First-principles data

Pd4S (tetrapalladium sulfide) in P-42_1c, tetragonal, (100) surface, thickness t = 7.6 Å | DFT-LDA | ⟨dNN⟩ 2.265 Å | slab thickness between the outermost nuclei 6.609 Å | smallest interatomic separation 2.219 Å
SrCd2P2 in P-3m1, (0001) surface, 14.6 Å film | DFT (PBE) | ⟨dNN⟩ 2.727 Å | slab thickness between the outermost nuclei 12.34 Å | smallest interatomic separation 2.591 Å
HfO2 (hafnium dioxide), (001)-cut slab, thickness ≈ 10 Å, Se substituted for the outermost O | DFT (PBEsol) | ⟨dNN⟩ 2.133 Å | distance between the outermost atomic planes 10.89 Å | shortest interatomic distance between a substituted site and the remainder of the film 2.513 Å
C14 TaCo2, (10-10) surface, thickness t = 8.3 Å | DFT (PBE) | ⟨dNN⟩ 2.442 Å | slab thickness between the outermost nuclei 6.983 Å | smallest interatomic separation 2.242 Å